DFT results

According to PBEsol, O16Pb3Sn9 (C222) has a formation enthalpy of -1.2 eV per atom.